NbRu3Ge2 (P4/mmm), (110) surface, 6.3 Å film by rev-vdW-DF2 => near-Fermi-level density of states (DOS, window half-width ≈ 0.2 eV) 0.521 states/eV per atom
Rh, (001) slab, ~9 Å thick, outermost Rh replaced by Ni by DFT (LDA) => near-Fermi-level density of states (DOS, window half-width ≈ 0.2 eV) 1.724 states/eV per atom, spin polarisation near the Fermi level -15.17 %, largest local magnetic moment (spin contribution) 0.560 μB
Ga3Ir2Pd (P4/mmm), (110) slab, 4.1 Å slab by HISS => near-Fermi-level density of states (DOS, window half-width ≈ 0.2 eV) 0.603 states/eV per atom
AgGe3Sr (I4mm), (100) slab, 9.1 Å slab by DFT (PBEsol) (remark: doubtful) => near-Fermi-level density of states (DOS, window half-width ≈ 0.2 eV) 0.264 states/eV per atom